AlGaSi2O6 [P31m] by DFT-LDA (remark: doubtful: it includes the strain energy of another functional's geometry) => energy of mixing from GaSiO3 and AlSiO3 in the P-31m structure -19.47 meV/atom